Relaxed structures from a DFT study of Be on Si's site at the Si core of the Lomer edge dislocation in SiC (F-43m)

They can include metastable forms and reference structures, such as a clean host or a free molecule. Learned potentials proposed many of the starting structures, and made any amorphous part.

The defect in the dipole's cell (BeC280Si279, charge -1, net moment 1 μB), relaxed in r2SCAN:
560
Lattice="15.3561 -15.482 -1.5404 15.3562 15.482 1.5401 0 0 12.3218" pbc="T T T"
Si 15.303 -13.825 -0.002
C 13.907 -12.654 0
C 16.952 -12.73 0
Si 18.825 -9.454 -0.004
Si 15.744 -9.398 0
Si 12.735 -9.318 0
Si 9.728 -9.205 0
C 20.436 -8.368 -0.003
C 14.273 -8.263 0.001
C 17.311 -8.307 0.001
C 8.188 -8.192 0
C 11.269 -8.205 0.001
Si 6.648 -5.154 0
Si 9.723 -5.153 -0.001
Si 12.73 -5.064 0
Si 15.73 -4.989 0
Si 18.822 -4.956 0
Si 21.966 -4.889 0
Si 25.121 -4.885 0.001
C 8.186 -4.171 -0.001
C 5.173 -4.059 0
C 11.193 -4.048 -0.001
C 14.164 -3.904 0
C 17.217 -3.864 0
C 20.34 -3.797 0
C 26.744 -3.794 0.001
C 23.542 -3.698 0
Si 6.987 -1.008 -0.015
Si 9.313 -1.005 -0.008
Si 4.147 -0.692 0.013
Si 12.201 -0.671 0.001
Si 1.109 -0.588 0
Si 15.256 -0.584 0.001
Si 18.359 -0.518 0
Si 28.723 -0.518 0
Si 21.551 -0.367 0
Si 25.534 -0.367 0
C 15.057 -14.911 1.541
Si 14.07 -11.566 1.54
Si 17.117 -11.638 1.539
C 18.754 -10.567 1.54
C 15.659 -10.491 1.541
C 12.674 -10.374 1.541
Si 8.188 -7.177 1.54
Si 11.27 -7.182 1.54
Si 14.284 -7.193 1.54
Si 17.323 -7.198 1.54
Si 20.437 -7.219 1.539
Si 23.543 -7.218 1.54
C 6.641 -6.172 1.54
C 9.734 -6.171 1.54
C 12.775 -6.113 1.54
C 15.787 -6.082 1.541
C 18.869 -6.083 1.54
C 21.988 -6.044 1.54
Si 8.182 -3.162 1.536
Si 5.245 -3.013 1.54
Si 11.115 -3.001 1.537
Si 14.039 -2.819 1.541
Si 17.098 -2.762 1.541
Si 20.257 -2.672 1.54
Si 26.828 -2.67 1.541
Si 23.543 -2.542 1.541
C 6.767 -2.048 1.535
C 9.595 -2.029 1.531
C 12.447 -1.754 1.54
C 15.468 -1.672 1.541
C 18.562 -1.615 1.541
C 28.519 -1.616 1.541
C 21.771 -1.484 1.541
C 25.311 -1.484 1.541
Si 6.148 1.385 1.493
Si 10.147 1.444 1.535
Si 3.024 1.583 1.533
Si 13.337 1.598 1.539
Si 16.424 1.661 1.54
Si 19.442 1.757 1.54
Si 27.643 1.756 1.54
Si 22.254 2.084 1.54
Si 24.831 2.084 1.54
C 8.23 2.403 1.527
C 4.746 2.645 1.54
C 11.613 2.658 1.54
C 14.773 2.758 1.54
C 17.821 2.829 1.541
C 20.702 3.048 1.541
C 26.383 3.048 1.54
C 23.543 3.321 1.54
Si 6.626 5.918 1.532
Si 12.916 6.045 1.544
Si 15.991 6.088 1.541
Si 18.998 6.166 1.541
Si 22.004 6.278 1.541
C 8.192 7.101 1.54
C 11.313 7.139 1.546
C 14.426 7.181 1.542
C 17.459 7.219 1.541
C 20.463 7.277 1.541
Si 18.994 10.413 1.541
Si 12.911 10.534 1.542
Si 15.997 10.492 1.541
C 14.511 11.619 1.541
C 17.557 11.569 1.542
C 3.901 -1.78 1.55
Si 9.773 5.957 1.55
Si 15.308 -13.825 3.081
C 13.911 -12.654 3.081
C 16.96 -12.73 3.081
Si 18.824 -9.453 3.081
Si 15.744 -9.399 3.081
Si 12.735 -9.318 3.081
Si 9.728 -9.205 3.081
C 20.432 -8.365 3.081
C 14.273 -8.263 3.081
C 17.311 -8.308 3.081
C 8.188 -8.192 3.081
C 11.269 -8.205 3.081
Si 6.65 -5.154 3.08
Si 9.724 -5.153 3.08
Si 12.73 -5.064 3.08
Si 15.73 -4.989 3.081
Si 18.822 -4.957 3.081
Si 21.966 -4.889 3.081
Si 25.12 -4.885 3.081
C 8.188 -4.169 3.079
C 5.176 -4.059 3.081
C 11.193 -4.048 3.078
C 14.164 -3.904 3.081
C 17.217 -3.864 3.081
C 20.34 -3.797 3.081
C 26.745 -3.794 3.081
C 23.542 -3.698 3.081
Si 7.026 -1.038 3.075
Si 9.329 -1.027 3.078
Si 4.163 -0.689 3.079
Si 12.195 -0.672 3.08
Si 1.117 -0.589 3.08
Si 15.251 -0.583 3.081
Si 18.357 -0.518 3.081
Si 28.728 -0.518 3.08
Si 21.55 -0.367 3.081
Si 25.535 -0.367 3.081
C 5.879 0.371 3.082
C 10.482 0.382 3.079
C 2.784 0.506 3.081
C 13.581 0.516 3.081
C 16.668 0.575 3.081
C 19.763 0.671 3.081
C 27.321 0.67 3.081
C 22.724 1.067 3.081
C 24.361 1.066 3.081
Si 8.193 3.56 3.073
Si 4.898 3.745 3.074
Si 11.475 3.762 3.081
Si 14.614 3.851 3.081
Si 17.661 3.918 3.081
Si 20.611 4.101 3.081
Si 26.477 4.1 3.08
Si 23.544 4.288 3.081
C 6.596 4.765 3.077
C 9.787 4.783 3.081
C 12.979 4.923 3.081
C 16.072 4.993 3.081
C 19.057 5.109 3.081
C 22.015 5.27 3.081
C 25.073 5.27 3.081
Si 11.302 8.281 3.084
Si 14.409 8.291 3.082
Si 17.446 8.288 3.081
Si 20.461 8.3 3.081
C 9.742 9.442 3.081
C 12.866 9.409 3.083
C 15.943 9.398 3.082
C 18.953 9.364 3.081
Si 14.63 12.721 3.081
Si 17.678 12.652 3.085
C 16.252 13.804 3.082
C 15.057 -14.911 4.621
Si 14.07 -11.566 4.621
Si 17.117 -11.638 4.623
C 18.754 -10.567 4.621
C 15.659 -10.491 4.621
C 12.674 -10.374 4.621
Si 8.188 -7.177 4.621
Si 11.27 -7.182 4.621
Si 14.283 -7.193 4.621
Si 17.323 -7.198 4.621
Si 20.437 -7.219 4.623
Si 23.543 -7.219 4.621
C 6.643 -6.172 4.621
C 9.735 -6.17 4.621
C 12.775 -6.112 4.621
C 15.787 -6.083 4.621
C 18.869 -6.083 4.622
C 21.988 -6.044 4.621
Si 8.185 -3.166 4.621
Si 5.247 -3.016 4.621
Si 11.119 -3.006 4.621
Si 14.039 -2.819 4.621
Si 17.097 -2.762 4.621
Si 20.257 -2.672 4.621
Si 26.829 -2.669 4.621
Si 23.543 -2.542 4.621
C 6.766 -2.046 4.621
C 9.6 -2.037 4.621
C 3.919 -1.767 4.621
C 12.446 -1.754 4.621
C 15.467 -1.671 4.621
C 18.561 -1.615 4.621
C 28.522 -1.615 4.621
C 21.771 -1.484 4.621
C 25.313 -1.483 4.621
Si 6.217 1.421 4.621
Si 10.141 1.437 4.621
Si 3.038 1.588 4.621
Si 13.33 1.598 4.621
Si 16.42 1.661 4.621
Si 19.44 1.757 4.621
Si 27.646 1.756 4.621
Si 22.254 2.084 4.621
Si 24.832 2.084 4.621
C 8.199 2.402 4.621
C 4.769 2.649 4.621
C 11.602 2.656 4.621
C 14.768 2.757 4.621
C 17.818 2.829 4.621
C 20.702 3.048 4.621
C 26.384 3.047 4.621
C 23.543 3.321 4.621
Si 6.622 5.926 4.621
Si 9.758 5.939 4.621
Si 12.908 6.04 4.621
Si 15.987 6.086 4.621
Si 18.997 6.165 4.621
Si 22.004 6.278 4.621
C 8.188 7.101 4.621
C 11.303 7.129 4.621
C 14.42 7.177 4.621
C 17.457 7.218 4.621
C 20.463 7.277 4.621
Si 18.995 10.412 4.621
Si 12.912 10.534 4.621
Si 15.997 10.491 4.622
C 14.512 11.62 4.622
C 17.558 11.567 4.624
Si 15.303 -13.825 6.163
C 13.907 -12.654 6.161
C 16.952 -12.73 6.162
Si 18.825 -9.454 6.166
Si 15.744 -9.398 6.162
Si 12.735 -9.318 6.161
Si 9.728 -9.205 6.161
C 20.436 -8.368 6.164
C 14.273 -8.262 6.161
C 17.311 -8.307 6.16
C 8.188 -8.191 6.161
C 11.269 -8.204 6.161
Si 6.65 -5.154 6.162
Si 9.724 -5.153 6.162
Si 12.73 -5.064 6.162
Si 15.73 -4.99 6.161
Si 18.822 -4.956 6.162
Si 21.966 -4.889 6.162
Si 25.121 -4.885 6.161
C 8.188 -4.169 6.163
C 5.176 -4.059 6.16
C 11.193 -4.048 6.164
C 14.164 -3.904 6.161
C 17.217 -3.864 6.161
C 20.34 -3.797 6.161
C 26.745 -3.794 6.161
C 23.542 -3.698 6.161
Si 7.025 -1.038 6.167
Si 9.328 -1.027 6.164
Si 4.163 -0.689 6.163
Si 12.195 -0.672 6.162
Si 1.117 -0.589 6.162
Si 15.251 -0.583 6.161
Si 18.357 -0.518 6.161
Si 28.728 -0.518 6.161
Si 21.55 -0.367 6.161
Si 25.535 -0.367 6.161
C 5.879 0.371 6.16
C 10.482 0.382 6.163
C 2.784 0.506 6.161
C 13.581 0.516 6.161
C 16.668 0.575 6.161
C 19.763 0.671 6.161
C 27.321 0.67 6.161
C 22.724 1.067 6.161
C 24.361 1.066 6.161
Si 8.193 3.56 6.169
Si 4.898 3.745 6.167
Si 11.475 3.762 6.162
Si 14.614 3.851 6.161
Si 17.661 3.918 6.161
Si 20.611 4.101 6.161
Si 26.477 4.1 6.161
Si 23.544 4.288 6.161
C 6.596 4.765 6.165
C 9.787 4.783 6.161
C 12.979 4.923 6.161
C 16.072 4.993 6.161
C 19.057 5.109 6.161
C 22.015 5.271 6.161
C 25.073 5.27 6.161
Si 11.302 8.28 6.158
Si 14.409 8.29 6.16
Si 17.446 8.288 6.161
Si 20.462 8.3 6.161
C 9.742 9.441 6.161
C 12.866 9.408 6.159
C 15.942 9.396 6.16
C 18.954 9.363 6.161
Si 14.632 12.721 6.161
Si 17.684 12.655 6.161
C 16.258 13.806 6.161
C 15.044 -14.914 7.701
Si 14.067 -11.566 7.702
Si 17.113 -11.638 7.705
C 18.755 -10.566 7.699
C 15.656 -10.489 7.701
C 12.673 -10.373 7.701
Si 8.188 -7.177 7.702
Si 11.27 -7.182 7.702
Si 14.284 -7.193 7.702
Si 17.324 -7.199 7.702
Si 20.438 -7.219 7.703
Si 23.547 -7.218 7.702
C 6.642 -6.172 7.702
C 9.734 -6.171 7.702
C 12.775 -6.113 7.702
C 15.787 -6.083 7.701
C 18.869 -6.083 7.702
C 21.99 -6.044 7.702
Si 8.182 -3.162 7.706
Si 5.244 -3.013 7.702
Si 11.115 -3.001 7.706
Si 14.039 -2.819 7.701
Si 17.097 -2.762 7.701
Si 20.257 -2.672 7.701
Si 26.828 -2.67 7.701
Si 23.543 -2.542 7.701
C 6.767 -2.048 7.706
C 9.595 -2.029 7.711
C 3.901 -1.78 7.692
C 12.448 -1.754 7.702
C 15.468 -1.672 7.701
C 18.562 -1.615 7.701
C 28.519 -1.616 7.701
C 21.771 -1.484 7.701
C 25.312 -1.484 7.701
Si 6.148 1.386 7.75
Si 10.147 1.444 7.707
Si 3.024 1.583 7.709
Si 13.337 1.598 7.702
Si 16.424 1.661 7.702
Si 19.442 1.757 7.701
Si 27.643 1.756 7.702
Si 22.255 2.084 7.701
Si 24.831 2.084 7.701
C 8.229 2.403 7.716
C 4.746 2.645 7.701
C 11.613 2.658 7.702
C 14.773 2.758 7.702
C 17.821 2.829 7.701
C 20.702 3.048 7.701
C 26.383 3.048 7.701
C 23.543 3.321 7.701
Si 6.626 5.918 7.71
Si 9.773 5.957 7.692
Si 12.915 6.045 7.698
Si 15.991 6.087 7.701
Si 18.998 6.166 7.701
Si 22.005 6.278 7.701
C 8.192 7.101 7.702
C 11.313 7.138 7.696
C 14.426 7.18 7.7
C 17.459 7.219 7.701
C 20.464 7.277 7.701
Si 18.995 10.412 7.701
Si 12.911 10.533 7.7
Si 15.997 10.49 7.699
C 14.512 11.619 7.7
C 17.558 11.567 7.698
Si 15.291 -13.824 9.242
C 13.896 -12.655 9.242
C 16.92 -12.733 9.242
Si 18.826 -9.458 9.241
Si 15.744 -9.398 9.242
Si 12.735 -9.318 9.242
Si 9.728 -9.204 9.242
C 20.438 -8.369 9.241
C 14.273 -8.263 9.242
C 17.312 -8.308 9.242
C 8.188 -8.191 9.242
C 11.269 -8.205 9.242
Si 6.648 -5.153 9.242
Si 9.723 -5.153 9.243
Si 12.73 -5.064 9.242
Si 15.73 -4.99 9.242
Si 18.822 -4.956 9.241
Si 21.967 -4.889 9.241
Si 25.121 -4.885 9.241
C 8.187 -4.171 9.243
C 5.173 -4.059 9.242
C 11.193 -4.049 9.243
C 14.164 -3.904 9.242
C 17.217 -3.864 9.241
C 20.341 -3.797 9.241
C 26.745 -3.794 9.241
C 23.543 -3.698 9.241
Si 4.147 -0.692 9.229
Si 12.201 -0.671 9.241
Si 1.109 -0.588 9.242
Si 15.256 -0.584 9.241
Si 18.359 -0.518 9.241
Si 28.723 -0.518 9.242
Si 21.551 -0.367 9.241
Si 25.534 -0.367 9.241
C 5.777 0.323 9.229
C 10.504 0.384 9.245
C 2.754 0.496 9.241
C 13.593 0.514 9.242
C 16.674 0.573 9.241
C 19.765 0.67 9.241
C 27.315 0.669 9.241
C 22.724 1.067 9.241
C 24.359 1.066 9.241
Si 8.263 3.595 9.221
Si 11.507 3.77 9.239
Si 14.627 3.852 9.242
Si 17.667 3.919 9.242
Si 20.613 4.101 9.242
Si 26.475 4.1 9.242
Si 23.544 4.288 9.242
C 9.831 4.819 9.229
C 12.998 4.932 9.239
C 16.081 4.996 9.241
C 19.06 5.11 9.241
C 22.016 5.271 9.241
C 25.072 5.271 9.241
Si 11.305 8.281 9.239
Si 14.411 8.291 9.241
Si 17.447 8.288 9.241
Si 20.461 8.3 9.241
C 9.745 9.442 9.241
C 12.868 9.409 9.241
C 15.944 9.399 9.241
C 18.954 9.364 9.241
Si 14.629 12.721 9.241
Si 17.678 12.651 9.237
C 16.252 13.803 9.24
Si 6.987 -1.009 9.255
Si 9.313 -1.004 9.25
Si 4.884 3.703 9.274
C 6.613 4.746 9.254
C 15.044 -14.914 10.782
Si 14.067 -11.566 10.781
Si 17.113 -11.638 10.778
C 18.755 -10.566 10.784
C 15.656 -10.489 10.782
C 12.672 -10.373 10.782
Si 8.187 -7.177 10.782
Si 11.27 -7.182 10.782
Si 14.284 -7.194 10.782
Si 17.324 -7.199 10.781
Si 20.438 -7.219 10.78
Si 23.547 -7.218 10.781
C 6.641 -6.172 10.782
C 9.734 -6.172 10.782
C 12.775 -6.113 10.782
C 15.787 -6.083 10.782
C 18.869 -6.083 10.781
C 21.99 -6.044 10.781
Si 8.179 -3.161 10.782
Si 5.238 -3.01 10.782
Si 11.113 -2.999 10.782
Si 14.039 -2.818 10.782
Si 17.098 -2.762 10.782
Si 20.257 -2.672 10.782
Si 26.828 -2.67 10.782
Si 23.543 -2.542 10.782
C 6.761 -2.05 10.781
C 9.592 -2.029 10.782
C 3.901 -1.773 10.782
C 12.447 -1.754 10.782
C 15.469 -1.672 10.782
C 18.562 -1.615 10.782
C 28.517 -1.616 10.782
C 21.772 -1.484 10.782
C 25.311 -1.484 10.782
Be 5.662 1.187 10.782
Si 10.259 1.471 10.782
Si 3.005 1.598 10.782
Si 13.371 1.603 10.782
Si 16.435 1.661 10.782
Si 19.446 1.757 10.782
Si 27.638 1.756 10.782
Si 22.255 2.084 10.782
Si 24.829 2.084 10.782
C 4.664 2.628 10.782
C 8.675 2.611 10.782
C 11.699 2.669 10.782
C 14.8 2.759 10.782
C 17.83 2.83 10.782
C 20.705 3.049 10.782
C 26.379 3.048 10.782
C 23.542 3.322 10.782
Si 6.633 5.917 10.782
Si 9.778 5.958 10.782
Si 12.92 6.045 10.782
Si 15.993 6.088 10.782
Si 18.999 6.166 10.782
Si 22.005 6.278 10.782
C 8.196 7.103 10.782
C 11.317 7.138 10.782
C 14.428 7.182 10.782
C 17.461 7.22 10.782
C 20.464 7.278 10.782
Si 18.994 10.413 10.782
Si 12.911 10.533 10.782
Si 15.997 10.492 10.781
C 14.511 11.619 10.782
C 17.557 11.569 10.781
C 5.776 0.323 12.335
C 10.503 0.384 12.319
C 2.753 0.496 12.323
C 13.593 0.514 12.322
C 16.674 0.573 12.322
C 19.765 0.67 12.322
C 27.315 0.669 12.322
C 22.724 1.067 12.322
C 24.359 1.066 12.322
Si 8.264 3.595 12.343
Si 4.884 3.704 12.291
Si 11.508 3.77 12.325
Si 14.627 3.852 12.322
Si 17.667 3.919 12.322
Si 20.613 4.101 12.322
Si 26.475 4.1 12.322
Si 23.544 4.288 12.322
C 6.613 4.746 12.31
C 9.831 4.819 12.335
C 12.998 4.932 12.325
C 16.081 4.996 12.323
C 19.06 5.11 12.322
C 22.016 5.271 12.322
C 25.072 5.271 12.322
Si 11.305 8.282 12.324
Si 14.411 8.291 12.323
Si 17.447 8.289 12.322
Si 20.46 8.3 12.322
C 9.745 9.442 12.323
C 12.868 9.409 12.323
C 15.944 9.399 12.323
C 18.953 9.365 12.322
Si 14.629 12.721 12.322
Si 17.679 12.656 12.322
C 16.248 13.803 12.322
